compound; space group; method; remark; result
AgHg2AlSe2S2; Cm; DFT (r2SCAN); doubtful; hole eff. mass (directional harmonic avg.) 0.291 m0
ordered Cs0.5K0.25Rb0.25CaSb; I4mm; optB88-vdW; doubtful; hole eff. mass (directional harmonic avg.) 3.487 m0
Ba2ScAuO4; P4/mmm; DFT (PBEsol); -; "hole eff. mass (directional harmonic avg.) 0.919 m0; Voigt–Reuss–Hill shear modulus 34.24 GPa; Hill-averaged Young's modulus 91.95 GPa; elastic constant C11 174.6 GPa; elastic constant C12 52.77 GPa"
Mg2CdTeSe2; P21; r²SCAN+D3(BJ)-ATM; -; "hole eff. mass (directional harmonic avg.) 0.498 m0; ω_max(Γ) of the simulation cell 291.1 cm^-1"
ordered Ga0.25Al0.75As0.75Sb0.25; Amm2; DFT-LDA; doubtful: the gap is so narrow that the bands may be inverted; hole eff. mass (directional harmonic avg.) 0.158 m0
LuScO2S; P4mm; TASK; doubtful; hole eff. mass (directional harmonic avg.) 1.028 m0
ordered TlCu3Se1.5S0.5; Cm; DFT (r2SCAN); doubtful; hole eff. mass (directional harmonic avg.) 0.333 m0
SrMgSe4; I222; DFT (PBEsol); -; "hole eff. mass (directional harmonic avg.) 0.603 m0; Voigt–Reuss–Hill shear modulus 23.22 GPa; Hill-averaged Young's modulus 59.17 GPa; isotropic Poisson ratio (VRH) 0.274; polycrystalline longitudinal sound velocity 3.955 km s⁻¹"
RaPbSe2; R-3m; DFT (r2SCAN); doubtful: two programs disagree under PBEsol; hole eff. mass (directional harmonic avg.) 0.598 m0
Pb3ZnSeTe3; Amm2; HLE16; doubtful; hole eff. mass (directional harmonic avg.) 0.579 m0
NaLi2SeCl; I4mm; DFT (r2SCAN); -; hole eff. mass (directional harmonic avg.) 1.092 m0
CuScTe2; R3m; DFT-LDA; doubtful: the gap is so narrow that the bands may be inverted; hole eff. mass (directional harmonic avg.) 0.590 m0
Ba3Hf2TiO9; P-3m1; DFT (r2SCAN); doubtful; hole eff. mass (directional harmonic avg.) 1.266 m0
GaAlNP; Pmc21; BLYP+D3(BJ); -; hole eff. mass (directional harmonic avg.) 0.489 m0
MgBePb2P4; I-4; DFT (PBEsol); doubtful: the gap is so narrow that the bands may be inverted; hole eff. mass (directional harmonic avg.) 0.107 m0
AgCuHgSiS4; I-4; DFT (PBEsol); -; hole eff. mass (directional harmonic avg.) 0.293 m0
B7NP6; R3; GFN1-xTB (tight binding); -; "hole eff. mass (directional harmonic avg.) 0.332 m0; Voigt–Reuss–Hill shear modulus 151.0 GPa; Hill-averaged Young's modulus 355.1 GPa; elastic constant C11 396.2 GPa; elastic constant C12 82.06 GPa"
ordered CdS0.25Te0.25Se0.5; Pc; DFT (r2SCAN); -; "hole eff. mass (directional harmonic avg.) 0.301 m0; ω_max(Γ) of the simulation cell 261.9 cm^-1; ΔE_mix vs. Pmn21 Cd4SSe3 and Pmn21 Cd4STe3 5.327 meV/atom"
Cd4Zn4S5Se3; P3m1; DFT-LDA; -; hole eff. mass (directional harmonic avg.) 0.266 m0
CdAl4P4Se; R3m; DFT-LDA; -; hole eff. mass (directional harmonic avg.) 0.425 m0
Rb2ZnGeSe4; I-42m; DFT-LDA; -; hole eff. mass (directional harmonic avg.) 0.534 m0
AuCuSb2Se4; I-4; DFT (r2SCAN); -; hole eff. mass (directional harmonic avg.) 0.598 m0
Ga4SnAs2Se; I-42m; mBJ; doubtful; hole eff. mass (directional harmonic avg.) 0.211 m0
CuSc4AlTe8; P-42m; r²SCAN+rVV10+SOC; -; hole eff. mass (directional harmonic avg.) 1.021 m0